Formula, Symmetry, Case, Method, Remark, Result, measured
NpI3, P63/m, -, DFT (PBEsol), not the ground state, minimum optical phonon frequency ω_min at the Γ point (imaginary modes negative) 54.95 cm⁻¹, -
SrYFe2O5, P4/mmm, -, HISS, -, net magnetic moment μ 1.0 μB/atom, -
C₁₄H₁₂N₂S₄, "P-1, #2", -, rVV10, doubtful, hole eff. mass (directional harmonic avg.) 4.456 mₑ, -
hexagonal WC, "P-6m2, #187", -, HSEsol, -, calculated Eg 0.0 eV, "band gap 0 eV (a metal, no gap)"
In₂Ge₂O₅, "P-3m1, #164", -, RPA@r²SCAN, -, ΔHf -1.1 eV/atom, -
intermetallic IrPb₂, "Fm-3m, #225", -, DFT (PBEsol), -, volume 24 A^3/atom, -
intermetallic LiNbIrTl, "F-43m, #216", -, hybrid DFT (HSE06), -, calculated smallest direct gap 1.576 eV; hole eff. mass (directional harmonic avg.) 0.305 mₑ, -
CoZrF₆ (cobalt zirconium fluoride), "I4/m, #87", -, DFT (r2SCAN), -, maximum local spin moment 2.773 Bohr magnetons, -
intermetallic Pd₆CoAl₂, "Fmmm, #69", -, DFT (PBEsol), not the ground state, vL (polycrystal) 5.053 km s⁻¹; transverse elastic wave velocity in the polycrystal 2.314 km s⁻¹; Debye temperature derived from elastic moduli 323.2 K, -
Pb₆HgSTe₆, "R3m, #160", -, DFT (PBEsol), doubtful: the gap is so narrow that the bands may be inverted, conduction-band effective mass 0.25 mₑ, -
intermetallic TaRh, "Cmmm, #65", -, DFT (PBEsol), -, minimum optical phonon frequency ω_min at the Γ point (imaginary modes negative) 53.26 cm⁻¹, -
NaInTiF6, P312, -, DFT (r2SCAN), doubtful, conduction-band effective mass 5.87 mₑ, -
intermetallic Ag₈In₃Sn, "R3m, #160", -, DFT (PBEsol), -, volume 19 A^3/atom, -
Co3Ni2, P4/mmm, -, EAM (force field), -, volume 11 A^3/atom, -
LuZrNO₂, "I2₁2₁2₁, #24", at 8 GPa, PET-OMat-S (machine-learned potential), -, volume 13 A^3/atom, -
intermetallic W₂CoRh, "P1, #1", P1 order with 67% unlike pairs, DFT (r2SCAN), -, lattice constant a 5.128 angstrom; cell length b 5.430 angstrom; c lattice constant 6.909 angstrom; crystallographic density Dx 15.95 g cm⁻³; average nearest-neighbor distance 2.604 angstrom, -